First-principles data

| formula | space group | theory | result |
|---|---|---|---|
| Ba2NiIn | Cm | r2SCAN+rVV10 | zz component of the Ni electric-field-gradient tensor in its principal axis system 3.54 ×10²¹ V/m²; EFG asymmetry parameter η at the Ni site 0.53; size of the Ni NMR quadrupolar coupling CQ 13.9 MHz; highest pure quadrupole resonance frequency of nickel 7.25 MHz; zz component of the In electric-field-gradient tensor in its principal axis system -10.0 ×10²¹ V/m²; EFG asymmetry parameter η at the In site 0.99 |
| HgBeS2 | #31 | r²SCAN | zz component of the Hg electric-field-gradient tensor in its principal axis system -11.2 ×10²¹ V/m²; EFG asymmetry parameter η at the Hg site 0.72; size of the Hg NMR quadrupolar coupling CQ 105 MHz; highest pure quadrupole resonance frequency of mercury 56.8 MHz |
| RbOsCl2F6 | #59 | r2SCAN+rVV10 | zz component of the Os electric-field-gradient tensor in its principal axis system -1.52 ×10²¹ V/m²; EFG asymmetry parameter η at the Os site 0.94 |
| Ba6PtAu2Zn | R3 | r²SCAN | zz component of the Pt electric-field-gradient tensor in its principal axis system -0.23 ×10²¹ V/m²; EFG asymmetry parameter η at the Pt site 0.00 |
| Y2AuAl2 | #127 | r²SCAN | zz component of the Au electric-field-gradient tensor in its principal axis system 3.29 ×10²¹ V/m²; EFG asymmetry parameter η at the Au site 0.00; size of the Au NMR quadrupolar coupling CQ 43.5 MHz; highest pure quadrupole resonance frequency of gold 21.7 MHz |
| RhAu6Zn12 | #166 | r²SCAN | zz component of the Au electric-field-gradient tensor in its principal axis system -22.5 ×10²¹ V/m²; EFG asymmetry parameter η at the Au site 0.58; size of the Au NMR quadrupolar coupling CQ 297 MHz; highest pure quadrupole resonance frequency of gold 157 MHz |
| La5PtAu2 | Pbam | r²SCAN | zz component of the Pt electric-field-gradient tensor in its principal axis system 31.3 ×10²¹ V/m²; EFG asymmetry parameter η at the Pt site 0.27; zz component of the Au electric-field-gradient tensor in its principal axis system 12.6 ×10²¹ V/m²; EFG asymmetry parameter η at the Au site 0.52; size of the Au NMR quadrupolar coupling CQ 167 MHz; highest pure quadrupole resonance frequency of gold 87.1 MHz |
| FrBiHgTe3 | #63 | r2SCAN+rVV10 | zz component of the Hg electric-field-gradient tensor in its principal axis system -12.7 ×10²¹ V/m²; EFG asymmetry parameter η at the Hg site 0.62; size of the Hg NMR quadrupolar coupling CQ 118 MHz; highest pure quadrupole resonance frequency of mercury 62.9 MHz |
| TaRh2Pt | #123 | r²SCAN | zz component of the Pt electric-field-gradient tensor in its principal axis system -5.19 ×10²¹ V/m²; EFG asymmetry parameter η at the Pt site 0.00 |
| SrCaIrAl | #160 | r2SCAN+rVV10 | zz component of the Ir electric-field-gradient tensor in its principal axis system 6.50 ×10²¹ V/m²; EFG asymmetry parameter η at the Ir site 0.00; size of the Ir NMR quadrupolar coupling CQ 128 MHz; highest pure quadrupole resonance frequency of iridium 64.1 MHz |
| La2AuGaTe5 | #36 | r2SCAN+rVV10 | zz component of the Au electric-field-gradient tensor in its principal axis system 27.3 ×10²¹ V/m²; EFG asymmetry parameter η at the Au site 0.10; size of the Au NMR quadrupolar coupling CQ 361 MHz; highest pure quadrupole resonance frequency of gold 181 MHz |
| HfTaIr2 | #123 | r²SCAN | zz component of the Hf electric-field-gradient tensor in its principal axis system -8.38 ×10²¹ V/m²; size of the Hf NMR quadrupolar coupling CQ 683 MHz; highest pure quadrupole resonance frequency of hafnium 146 MHz; zz component of the Ta electric-field-gradient tensor in its principal axis system 6.13 ×10²¹ V/m² |